Computed values

Task: estimate the vdW-DF2 result for HfCu$_3$S$_4$ [P$\bar{4}$3m, No. 215].
Answer: bulk elastic modulus 26 GPa

Task: estimate the DFT-PBEsol result for Fr4K2IBr5 [Cm].
Answer: cell volume per atom 45.7 A^3/atom

Task: estimate the HISS result for KMnSe$_2$ [I$\bar{4}$m2, No. 119] (remark: doubtful: it relaxed to a cell whose proportions differ from the given one's by over 8%; without LO-TO splitting).
Answer: highest optical phonon frequency at Γ 221 cm⁻¹

Q: What does DFT-PBEsol give for BaLu$_2$O$_3$ [P$\bar{3}$m1, No. 164]?
A: The cell volume per atom is 14.8 A^3/atom.

Task: estimate the rVV10 result for SnBi4O7 [P-3m1] (remark: without LO-TO splitting).
Answer: highest optical phonon frequency at Γ 363 cm⁻¹

Q: What does DFT-PBEsol give for MgBeSn2P2As2 [P1] (+3% biaxial strain in the (001) plane, other dimensions held)?
A: The lowest zone-centre optic mode frequency (negative when imaginary) is 78.97 cm⁻¹.

Q: What does DFT (r2SCAN) give for Ca$_3$NBi [P6$_3$/mmc, No. 194] (on the lattice of Ca3NSb) (remark: without LO-TO splitting)?
A: The highest optical phonon frequency at Γ is 615 cm⁻¹.

Task: estimate the DFT-PBEsol result for Mg$_3$Zn$_2$Te$_5$ [I$\bar{4}$m2, No. 119] (+2.25% uniaxial strain along [001]) (remark: doubtful: two programs disagree under PBEsol).
Answer: lowest zone-centre optic mode frequency (negative when imaginary) 31.47 cm⁻¹ and n$_e$ − n$_o$ -0.025

Task: estimate the DFT-PBEsol result for LiInS [Cmcm].
Answer: cell volume per atom 21.9 A^3/atom

Q: What does DFT (r2SCAN) give for TlZnF$_3$ [Pm$\bar{3}$m, No. 221] (remark: without LO-TO splitting)?
A: The highest optical phonon frequency at Γ is 359 cm⁻¹.

Task: estimate the WC result for Pd3AuZn4 [P4/mmm].
Answer: N(E) within ~0.2 eV of E$_F$ 0.255 states/eV per atom

Task: estimate the optB86b-vdW result for Cs$_2$PbCl$_6$ [P$\bar{3}$m1, No. 164].
Answer: heat of formation -1.56 eV atom⁻¹

Q: What does hybrid DFT (HSE06) give for FeNiCu$_2$ [I$\bar{4}$m2, No. 119]?
A: The calculated electronic band gap is 0.00 eV.

Task: estimate the PET-OMAD-S (machine-learned potential) result for rock-salt ZnTe [Fm-3m].
Answer: energy difference ΔE with respect to the zincblende phase 234.6 meV atom⁻¹

Task: estimate the hybrid DFT (HSE06) result for BaIrTe [P$\bar{6}$m2, No. 187] (remark: doubtful: it includes the strain energy of another functional's geometry).
Answer: heat of formation -0.79 eV atom⁻¹

Q: What does r2SCAN+D4 give for TlLiZn$_3$O$_4$ [Cm, No. 8]?
A: The ⟨ε$_∞$⟩ is 5.130 and the n$_{avg}$ (long-wavelength limit, mean over directions) is 2.265.

Q: What does r2SCAN+rVV10 give for ZnMnF$_6$ [R$\bar{3}$, No. 148] (on the lattice of ZnIrF6)?
A: The max. atomic spin moment m$_s$ is 2.586 μB.

Task: estimate the mBEEF result for TiPdAg2 [Pmmn].
Answer: N(E) within ~0.2 eV of E$_F$ 0.639 states/eV per atom

Q: What does DFT-PBEsol give for Hg3Zn5S5Se3 [P3m1]?
A: The heat of formation is -0.52 eV atom⁻¹.

Q: What does DFT (r2SCAN) give for CuBiZrS$_4$ [Imma, No. 74] (at 0.5 GPa)?
A: The d$_{max}$ from Zr to its first coordination shell is 2.610 Å and the dilatation ΔV/V is -0.686 %.

Task: estimate the DFT (LDA) result for Heusler TiCu$_2$Al (+1.6% biaxial strain in the (001) plane, other dimensions held).
Answer: lowest zone-centre optic mode frequency (negative when imaginary) 135.4 cm⁻¹

Q: What does DFT (r2SCAN) give for AgAlO2 [P63/mmc] (+3% uniaxial strain along [0001], other dimensions held)?
A: The lowest zone-centre optic mode frequency (negative when imaginary) is 58.32 cm⁻¹, the ⟨ε$_∞$⟩ is 5.455, the n$_{avg}$ (long-wavelength limit, mean over directions) is 2.336 and the n$_e$ − n$_o$ is 0.014.

Task: estimate the DFT-PBEsol result for HfSnGe$_2$O$_8$ [Cm, No. 8].
Answer: static k value 12.4

Q: What does hybrid DFT (HSE06) give for CrWPt$_8$Pd$_2$ [Fmmm, No. 69]?
A: The N(E) within ~0.4 eV of E$_F$ is 0.650 states/eV per atom, the spin polarization P close to the Fermi level is 28.41 %, the max. atomic spin moment m$_s$ is 3.323 μB and the ΔE$_{mix}$ vs. Pmmm WPt$_4$Pd and Pmmm CrPt$_4$Pd is 7.466 meV atom⁻¹.